Calculated properties

Crystal, Symmetry, System, Method, Theoretical energy gap [eV]
Sc6SiGeS4, Pmmm, 1 + 1 superlattice, HSE12+SOC, 0.00
Mo3W3Si2, R-3, 2 + 2 superlattice, PBEsol, 0.00
LiAu2, "Fd-3m, No. 227", -, WC, 0.00
RbCuC2, P4/mmm, -, SOGGA11-X, 4.91